Calculations on a cubic RbF(100)/orthorhombic BaTiO3(010) junction, fit 3 with r²SCAN+rVV10 with HSE06 band edges yield a band offset VBM(RbF) − VBM(BaTiO3) of -3.27 eV and a band offset CBM(RbF) − CBM(BaTiO3) of 0.960 eV.
With r²SCAN+rVV10, we obtain for cubic Ac(111)/rhombohedral B6O(10-11), fit 2 (remark: this method failed a lab check: work of separation) a work of separation (WoS) of 3.35 J/m2.
With r²SCAN+rVV10, we obtain for cubic FeCo(110)/cubic BP(110) (remark: this method failed a lab check: work of separation) a work of separation (WoS) of 3.13 J/m2.
Calculations on an orthorhombic NdBO3(011)/hexagonal MoS2(0001) junction with r²SCAN+rVV10 with HSE06 band edges (remark: 4f levels left out) yield a band offset VBM(NdBO3) − VBM(MoS2) of -0.116 eV and a band offset CBM(NdBO3) − CBM(MoS2) of 4.86 eV.
Calculations on a cubic RbMnF3(100)/cubic KMnF3(100) junction with r²SCAN+rVV10 with HSE06 band edges yield a band offset VBM(RbMnF3) − VBM(KMnF3) of -0.396 eV and a band offset CBM(RbMnF3) − CBM(KMnF3) of 0.0136 eV.
With r²SCAN+rVV10 with HSE06 band edges, we obtain for the cubic Al(111)/rhombohedral Al2O3(01-12) interface, fit 4 (remark: this method failed a lab check: a barrier's change between two metals on one substrate) an n-type SBH of 3.02 eV and a p-type SBH of 5.17 eV. As measured, Al on Al2O3 has a Schottky barrier for electrons of 1.92 eV (film, higher-barrier interface of thin Al-Al2O3-Al sandwich, corrected for Schottky lowering, internal photoemission).
Calculations on Cu/Nb with r²SCAN yield an interfacial energy γ of 0.506 J/m2 and a separation work per unit interface area of 3.27 J/m2.
With r²SCAN+rVV10, we obtain for F-43m ZnSe(100) on P-3m1 BaMg2Sb2(0001) a work of separation (WoS) of 0.854 J/m2, a shortest nearest-neighbour distance across the interface of 2.58 Å and an interfacial dipole shift of 0.676 eV.